Calculated properties

Crystal & Case & Method & Remark & Result \\
\hline
hydroxylated monoclinic-phase HfO$_2$ ($\bar{1}$11), OH site density 2.3 per nm² terminal plus 2.3 per nm² bridging & reaction O-H* + HfCp2Cl2 → O-Hf(C5H5)2Cl* + HCl (first ligand exchange), 1.31 nm² surface cell & RPBE//r2SCAN+rVV10 & r2SCAN+rVV10 missed its lab check on barriers; a higher saddle may lie on the way; a lower path may exist; no saddle was found; the reference surface relaxed to a lower form; the surface rearranged as it relaxed & activation barrier relative to the start of the reaction pathway 0.78 eV \\
a-SiO$_2$ slab with 4.1 surface OH per nm² & reaction APTES → C9H22NO3Si* + H* (by N-H scission, opening one of the surface's Si-O bonds; APTES = (3-aminopropyl)triethoxysilane), 1.45 nm² supercell & optB88-vdW//r2SCAN+rVV10 & r2SCAN+rVV10 missed its lab check on barriers; a lower path may exist; one patch of a glass that a learned potential made; the slab has a lower form & barrier height measured from the adsorbed state 1.32 eV; transition-state energy referenced to the reactants at infinite separation -0.71 eV \\
Si(100)-(2×1):H with one H per dimer atom & etch step (*Si)2(*SiH)SiH + HCl(g) → (*Si)2SiHCl + *SiH2 (HCl breaking the Si-Si dimer bond; biaxially strained by -2%), 1.14 nm² surface cell & HSE06-D3(BJ)//r2SCAN+rVV10 & r2SCAN+rVV10 missed its lab check on barriers & barrier height ΔE‡ above the adsorbed pre-reaction complex 1.47 eV; ΔE‡ measured from the separated reactants 1.29 eV; E$_a$,rev 2.17 eV; overall energy barrier (largest rise from any state to a later one) 1.47 eV \\
bare Cu(111) surface & reaction C5H9O2* + H2 → tBuCOOH + H* at a full inhibitor layer of pivalic acid (bound by tBuCOOH → C5H9O2* + ½ H2; 3.4 per nm²), 1.48 nm² supercell & RPBE//r2SCAN+rVV10 & r2SCAN+rVV10 missed its lab check on layers' densities and losses & barrier height measured from the adsorbed state 0.66 eV; transition-state energy referenced to the reactants at infinite separation 0.90 eV; energy of the adsorbed products relative to the separated reactants 0.17 eV; reaction energy from the separated reactants to the separated products -1.63 eV; desorption energy E$_{des}$ of the gas-phase product -1.80 eV \\